Simulation summary

Interstitial Mo at the Lomer edge dislocation in Si (Fd-3m) (Burgers vector 1/2⟨110⟩, line along ⟨110⟩, glide plane (001), core structure: 5/7 ring, one defect per 15.4 Å of line) was studied in HSE06 on r²SCAN geometries (remark: the same calculation in r2SCAN missed its lab check; the crystal between the cell's cores is strongly sheared), where its binding energy to the dislocation in charge state 0 (positive = attractive) equals 0.79 eV.
Interstitial sodium at the basal 30° Shockley partial with an silicon core in silicon carbide (No. 186) (4H polytype, Burgers vector 1/3⟨1-100⟩, line along ⟨11-20⟩, glide plane (0001), core structure: glide set, with its core atoms paired along the line, one defect per 12.3 Å of line) was studied in r²SCAN (remark: this method missed its lab check in Si), where its binding energy to the dislocation (positive = attractive) at a Fermi level 0.44 eV above the VBM equals 2.63 eV and its binding energy to the dislocation (positive = attractive) at a Fermi level 2.44 eV above the VBM equals 2.63 eV.
Within r²SCAN, copper on the gallium sublattice at the As-core 90° Shockley partial dislocation in gallium(III) arsenide (No. 216) (Burgers vector 1/6⟨112⟩, line along ⟨110⟩, glide plane (111), core structure: glide set, with the double-period reconstruction, one defect per 16.0 Å of line) (remark: this method missed its lab check in Si; includes the potential of a charged line, which depends on the cell) is found to have a binding energy to the dislocation in charge state -2 (positive = attractive) of 1.11 eV.
C_Ge at the 30° Shockley partial in germanium (No. 227) (Burgers vector 1/6⟨112⟩, line along ⟨110⟩, glide plane (111), core structure: glide set, with its core atoms paired along the line, one defect per 16.1 Å of line) was studied in r²SCAN (remark: this method missed its lab check in Si), where its binding energy to the dislocation in charge state 0 (positive = attractive) equals 0.57 eV.